formula & symmetry & method & mass per unit volume [g cm⁻³] & ΔE vs. competing phases [meV per atom] & DOS(E$_F$) [per eV per atom] \\
\hline
Cu$_2$MgEr$_2$ & P4/mbm & r²SCAN & 7.80 & -17 & 0.96 \\